First-principles data

DFT (r2SCAN) gives hexagonal Ta2Ti7 in P-62m an average volume per atom of 17.4 Å3/atom.
r²SCAN+U gives rhombohedral CrLi2O3 in R-3c an E_f of -2.11 eV/atom.
r²SCAN+rVV10 gives rhombohedral HgPbO2 in R-3m a net spin moment of 0.00 Bohr magnetons per atom.
DFT (r2SCAN) gives orthorhombic SrRbCl3 in Pnma a density ρ of 2.77 g/cm^3, an energy relative to the most stable decomposition products of 15 meV per atom and a cohesive energy (E_coh) of 3.89 eV/atom.